DFT results

crystal & space group & functional & result & measured \\
\hline
Y$_3$MgAu$_2$ & P4/mmm, no. 123 & DFT-r2SCAN & plasma frequency 4.13 eV; rms Fermi velocity 4.83 ×10⁵ m/s; resistivity times mean free path 14.5 ×10⁻¹⁶ Ω m²; lowest plasma frequency 3.94 eV; highest plasma frequency 4.23 eV; resistivity times mean free path along best axis 14.4 ×10⁻¹⁶ Ω m² & - \\
Ba5Ta2O9Cl2 & P63/mmc & DFT-r2SCAN & electron mass (in the ab plane) 0.58 m_e; electron mass (along c) 1.7 m_e & - \\
Sr2MgNi16 & R3m & DFT-r2SCAN & net magnetic moment 0.45 μB/atom & - \\
orthorhombic MoGe$_2$ & - & DFT-r2SCAN & resistivity times mean free path along worst axis 108 ×10⁻¹⁶ Ω m² & - \\
Ba2GeO4 & P21/c & DFT-r2SCAN & shear modulus 33.6 GPa; Young's modulus 86.8 GPa; Poisson ratio 0.29; density 5.72 g/cm³; hydrostatic bulk modulus 68.1 GPa; universal anisotropy index 0.42 & Ba2GeO4 (orthorhombic, Pnma): density = 5.71 g/cm³ \\
BaLaAu$_{10}$ & Pmmm, no. 47 & DFT-r2SCAN & colour CIELAB (L*) 77; colour CIELAB (a*) 9; colour CIELAB (b*) 11; colour CIELAB (C*) 15 & - \\
Zr$_5$Pb$_3$P & P6$_3$/mcm, no. 193 & DFT-r2SCAN & electrons per atom (filled shells, Zr 4d) 3.1; band centre from the Fermi level (filled shells, Zr 4d) -1.92 eV; electrons per atom (filled shells, Pb 6s) 1.4; band centre from the Fermi level (filled shells, Pb 6s) -9.24 eV; electrons per atom (filled shells, Pb 6p) 2.9; band centre from the Fermi level (filled shells, Pb 6p) -2.61 eV & - \\
BaSrAgZn & F-43m, no. 216 & DFT-r2SCAN & permittivity at 633 nm (ε1) -2.4; permittivity at 633 nm (ε2) 6.8 & - \\